Simulation summary

We ran r2SCAN+rVV10 on a single Ni atom adsorbed on Pt(111) at a biaxial strain of −3% and found that its minimum adatom–Pt distance at the TS of the lowest-barrier hop is 2.37 Å, its height above the topmost atom of the clean surface at the saddle point of the lowest-barrier hop is 1.86 Å, its QTAIM (Bader) charge at the saddle point of the lowest-barrier hop is 0.56 e and its Hirshfeld spin moment (absolute value) of the diffusing adatom at the top of the lowest hopping barrier is 1.31 Bohr magnetons.